Computed values

compound, symmetry, case, method, direction-averaged surface stress (tensile positive) [N/m]
LiSrBi, Pnma, "(001) surface, ending in Li over Bi", r2SCAN+rVV10, 0.6
HoSe2, P4/nmm, "(100) surface, ending in half a plane of HoSe2 over HoSe2", DFT-r2SCAN, 0.9
orthorhombic Co2P(100), -, "Co-terminated, with Co, P, P, Co, Co and Co beneath", DFT-r2SCAN, -0.3
strontium nickel silicide (SrNi2Si), Pmmn, "(001) slab, Sr-terminated, with Ni2Si beneath", DFT-r2SCAN, 1.3
protactinium phosphide (PaP2), P4/nmm, "(100) slab, terminated by a half layer of PaP2, with PaP2 beneath", DFT-r2SCAN, 0.8
Pt2In3 intermetallic, P-3m1, "(0001) slab, In-terminated, with Pt beneath", DFT-r2SCAN, 2.0
nickel silicide (Ni2Si3), P63/mmc, "(10-13) slab, Ni-terminated, with NiSi beneath", DFT-r2SCAN, -1.4
MnSe2O5(11-1), C2/c, "O-terminated, with Se beneath", r2SCAN+U, 0.4
lanthanum palladium tin germanide (LaPdSnGe), Cmcm, "(001) slab, LaPdSnGe-terminated, with LaPdSnGe beneath", DFT-r2SCAN, 2.2
C7H9Cl4Hg2NO, P-1, "(-111) surface, ending in H over H and H", r2SCAN+rVV10, 0.1
copper nickel manganese oxide (Cu2NiMn3O8), R-3m, "(10-11) slab, terminated by a half layer of Mn, with Cu beneath", DFT-r2SCAN, -0.9
scandium zirconium zinc nitride (Sc2ZrZnN), P4/mmm, "(101) slab, terminated by a half layer of ScZr, with ScZnN beneath", DFT-r2SCAN, 2.2
cesium copper bromide (CsCu2Br3), Cmcm, "(010) slab, Cs-terminated, with Br beneath", r2SCAN+rVV10, 0.0
tetragonal PdS(101), -, "Pd-terminated, with 2 S beneath", DFT-r2SCAN, 0.1
VCoB3, Cmcm, "(110) surface, ending in V over Co", DFT-r2SCAN, 1.8
barium nickel germanide (Ba2Ni5Ge4), C2/m, "(001) slab, Ba-terminated, with Ge beneath", DFT-r2SCAN, 0.4
gallium hafnium nitride (Ga2Hf5N3), R-3m, "(01-12) slab, Ga-terminated, with Hf, Hf, N and HfN beneath", DFT-r2SCAN, 2.2
stannite Cu2CdSiTe4(101), I-42m, "terminated by a half layer of Cd, with Te beneath", r2SCAN+rVV10, -0.2
Y3HfRh4 intermetallic, P4/mmm, "(001) slab, terminated by a half layer of Y, with Rh beneath", DFT-r2SCAN, 3.2
Bi2In2Te5, P-3m1, "(10-10) surface, ending in BiTe2 over In2Te", r2SCAN+rVV10, 0.9
ZrAg2 intermetallic, I4/mmm, "(110) slab, ZrAg2-terminated, with ZrAg2 beneath", DFT-r2SCAN, 1.8
lithium nitride (LiN3), C2/m, "(11-1) slab, N-terminated, with LiN beneath", DFT-r2SCAN, 0.3
hexagonal antiperovskite Ba3SbN(10-10), -, "Sb-terminated, with Ba beneath", r2SCAN+rVV10, 0.2
La2ZnRhO6, P21/c, "(11-3) surface, ending in O over 3 O", DFT-r2SCAN, 1.5
orthorhombic LaS2(201), -, "S-terminated, with S and 2 S beneath", DFT-r2SCAN, 0.2
strontium hafnium antimonide (SrHfSb2), R-3m, "(0001) slab, terminated by a half layer of Sr, with Sb beneath", r2SCAN+rVV10, 0.3
Heusler Fe2TiSn(110), Fm-3m, "Fe2TiSn-terminated, with Fe2TiSn beneath", DFT-r2SCAN, 1.5
Ti5Si2P2(001), Cmce, "terminated by 2 Ti, with Si beneath", DFT-r2SCAN, 0.4
Cu2CdSiS4(001), I-42m, "terminated by a half layer of Cu, with 2 S beneath", DFT-r2SCAN, -0.1
V3(P2S6)2, C2, "(101) surface, ending in 2 P over 2 S", r2SCAN+rVV10, 0.6
SrMgIn3 intermetallic, I-4m2, "(001) slab, terminated by a half layer of Sr, with In beneath", DFT-r2SCAN, 0.8
Cu3SnF8, C222, "(101) surface, ending in F (out of CuF2) over CuF (out of CuF2) and CuSnF4", DFT-r2SCAN, 0.5